Computed values

Within optB86b-vdW, the iron tin germanide Fe3SnGe (No. 160) (biaxial ε∥ = -2.25%, (0001) plane) is found to have a magnetic moment of 1.13 μB per atom.